Calculated properties

TASK on r2SCAN geometries run on 1.3×10²¹ cm⁻³ O-doped SiC (polytype 4H, P63mc, Si-site dopant fraction 2.78%), periodic array of neutral dopants, site beside 4 C (hexagonal), at the undoped r2SCAN lattice, site symmetry m, no spin-orbit coupling (remark: not checked against measurements; another form is close in energy, and other methods may prefer it) finished: shift on doping of the fourth-lowest level into which the valence band edge splits (minority spin) = 0.232 eV, spectral weight of the fourth-lowest level into which the valence band edge splits (minority spin) = 34 %
DFT (r2SCAN) run on Ge-substituted AlP (F-43m, 1.56% Ge occupancy on the P site, 3.8×10²⁰ cm⁻³), periodic array of neutral dopants, at the undoped r2SCAN lattice, site symmetry 3m, no spin-orbit coupling (remark: not checked against measurements; another form is close in energy, and other methods may prefer it; the valence band edge is ill-defined) finished: shift on doping of the fourth-lowest level into which the valence band edge splits (majority spin) = 0.221 eV, spectral weight of the fourth-lowest level into which the valence band edge splits (majority spin) = 31 %